Calculated properties

formula; system; functional; remark; core-level N 1s binding-energy shift (relative to N bonded to 3 Si in gaseous SiH3(NSi2H6)) [eV]; initial-state part of the N 1s shift (relative to N bonded to 3 Si in gaseous SiH3(NSi2H6)) [eV]; final-state (screening) part of the N 1s shift (relative to N bonded to 3 Si in gaseous SiH3(NSi2H6)) [eV]
amorphous HfO2 with 6.7 F per nm²; N atom (bonded to 3 Si, and to Hf of the surface) of intact adsorbed trisilylamine, coverage 0.84 per nm²; r²SCAN ΔSCF on r²SCAN+rVV10 geometries; "not checked against measurements; one small patch, and a learned potential made the glass; the surface is metastable, as it has a lower form"; 0.64; 1.94; -1.30